Within vdW-DF2, EtOH/Au(111) (clean surface) (undissociated, 0.86 molecules/nm²) (remark: the same calculation in r2SCAN+rVV10 missed its lab check; the real surface's reconstruction is left out) is found to have an adsorption energy (negative if bound) of -0.39 eV. C₂H₂ on the Al/Cu-terminated (101) facet of the θ phase of CuAl₂ was studied in RPBE//rev-vdW-DF2 (remark: the same calculation in rev-vdW-DF2 missed its lab check), where its adsorption energy (negative if bound) equals -1.45 eV and its formation energy (against CH4(g) and H2(g)) equals 3.08 eV.